Computed values

the gas-phase dissociative ionization e⁻ + Cu(OH)(iPr-amd) → Cu(iPr-amd)⁺ + OH + 2 e⁻, iPr-amd: N,N'-diisopropylacetamidinato | r²SCAN-D4//ωB97X-D3(BJ) (remark: not checked against measurements) | thermodynamic energy threshold E$_{thr}$ at 0 K: 10.08 eV
ordered AlSb$_{0.75}$As$_{0.25}$ (P-43m), chromium interstitial, an ordered alloy | DD-RSH-CAM | d$_{min}$(Cr–Al), q = +2: 2.84 Å | d$_{min}$(Cr–Al), q = +1: 2.80 Å
Ir atom inserted into amorphous MgSiO$_{3}$, charge +2, Fermi level at mid-gap, mean over cells' lowest sites | r²SCAN+rVV10 on r²SCAN geometries (remark: not checked against measurements; a learned potential made the glass) | solution energy with respect to elemental bulk Ir: 5.12 eV | solution energy relative to a free Ir atom: -2.46 eV
amorphous In-Ga-Zn oxide (In:Ga:Zn = 2:1:3), Zn atom (bonded to 4 O; to 5 O without the defect; 3.41 Å from the defect) at an O vacancy (charge +2; the missing O was bonded to 2 Ga and 1 Zn; nearest metals Ga at 1.4 Å, Zn at 2.2 Å, Ga at 2.5 Å, Zn at 2.7 Å and Zn at 2.8 Å) | DFT (r2SCAN) (remark: not checked against measurements; a learned potential made the glass; includes a lasting rearrangement of the glass; without the cell's charged background, about 0.2 eV higher per unit of positive charge; with the core hole its sign may differ) | Zn 1s XPS binding energy shift (initial-state approximation) referenced to the mean of all Zn sites in the defect-free film: 0.24 eV | initial-state Zn 1s core-level binding energy shift relative to the same atom in the defect-free structure: 0.32 eV
V_O in a-Sn-Zn-O (Sn:Zn = 1:1), mean over 3 sites with 2 Sn + 2 Zn around the O site | hybrid DFT (HSE06) (remark: a learned potential made the glass; probably too shallow; leaves out levels buried in the valence band; some of its traps are shallow in r2SCAN, and may ionise in a larger cell) | occupied defect Kohn–Sham eigenvalue relative to the CBM, charge 0: -1.20 eV
reaction Ir(MeCp)(chd)* → Ir(MeCp)* + chd* on Ir(111) precovered with 5.6 NH per nm², 1.61 nm² cell, chd: 1,3-cyclohexadiene | harmonic transition-state theory on r²SCAN+rVV10//rev-vdW-DF2 (remark: the same calculation in rev-vdW-DF2 missed its lab check on clean surfaces' barriers; the layer has a lower arrangement that the search missed; the search may have missed a lower arrangement of the layer; a lower path, on which other bonds change too, may exist; DFT didn't follow the whole path; may be too fast, as any rise to the separated fragments isn't counted) | log10 k$_{fwd}$ (s⁻¹) at 200 °C: -6.9 | log10 k$_{fwd}$ (s⁻¹) at 300 °C: -3.3 | log10 k$_{fwd}$ (s⁻¹) at 400 °C: -0.8 | common logarithm of the reaction probability per surface collision from the gas phase at 300 °C, layer blocking not included: -11.0
fluorinated silica glass (SiOF) at 7 at.% F (simulated as Si$_{36}$F$_{8}$O$_{68}$), reaction Si-O + HBr → Si-Br + H-O of one molecule with one Si-O bond, at the bond with the lowest transition state found | PBE0-D3(BJ) on r²SCAN+rVV10 geometries (remark: barely checked against measurements; the glass is a bond-switching model; probably about 0.2 eV too low, to judge by coupled cluster on molecules) | activation barrier ΔE‡ referenced to the molecule's most stable precursor state at the bond: 1.36 eV
In-Ga-Zn oxide (amorphous, 3:1:1 metal atomic ratio), In atom (with a share of the trapped electrons; neighbours O at 2.08, 2.26 and 2.45 Å; H at 2.03 Å; nearest metal Ga at 2.71 Å; 1.5 Å from the defect) at an O vacancy with one H 2.7 Å away (charge -1; as H on metal; the missing O was bonded to 2 In and 1 Ga; the metals nearest to the vacant site are In at 1.5 Å, Ga at 1.7 Å, In at 2.9 Å, Zn at 3.2 Å and In at 3.3 Å) | DFT (r2SCAN) (remark: such values missed their lab check, which had only other elements; a learned potential made the glass; metals trap two of the electrons, and in HSE06 such forms are almost never as stable as charge +1; includes a lasting rearrangement of the glass) | ¹¹⁵In quadrupolar coupling constant C_Q: -505 MHz | electric field gradient asymmetry parameter: 0.44
wurtzite GaN (P63mc), Zn on Ga's site next to Zn on Ga's site, in its lowest form at each charge | hybrid DFT (HSE06) (remark: not checked against measurements) | (0/-) CTL above the VBM: 0.33 eV | linear pressure coefficient of ε(0/-1) − E$_{VBM}$: 3 meV/GPa | pressure coefficient of the depth of the (0/-1) charge transition level below the conduction band edge: 35 meV/GPa
gaseous GaMe3(CO), name: carbonyltrimethylgallium | binary-encounter-Bethe (BEB) theory on G0W0 levels//ωB97X-D3(BJ) (remark: not checked against measurements) | total electron-impact ionization cross section at 10 eV: 0.113 Å² | total electron-impact ionization cross section at 12 eV: 0.664 Å² | total electron-impact ionization cross section at 15 eV: 2.17 Å² | total electron-impact ionization cross section at 20 eV: 5.67 Å² | total electron-impact ionization cross section at 30 eV: 10.8 Å² | total electron-impact ionization cross section at 50 eV: 15.1 Å²
Si$_{44}$O$_{66}$ model of amorphous SiOₓ with x = 1.5, one NH3 molecule, at one cell's lowest site, centred 2.34 Å from the nearest atom of the undisturbed glass, closest contact N to Si 2.04 Å | rev-vdW-DF2 on r²SCAN+rVV10 geometries (remark: not checked against measurements; the glass is a bond-switching model) | energy of solution from the gas phase (negative if energetically favourable): -0.61 eV
reaction Hf(CH3)(NH2)Cp2* + H* → Hf(NH2)Cp2* + CH4* on Hf/N-terminated HfN(100) | harmonic transition-state theory on optB88-vdW//rev-vdW-DF2 (remark: the same calculation in rev-vdW-DF2 missed its lab check on barriers) | 200 °C forward rate constant per site at unit coverages, log10(k/s⁻¹): -7.4 | 300 °C forward rate constant per site at unit coverages, log10(k/s⁻¹): -3.8 | 400 °C forward rate constant per site at unit coverages, log10(k/s⁻¹): -1.2 | common logarithm of the rate constant of the back reaction in s⁻¹ per site, at 300 °C and unit coverages: -5.2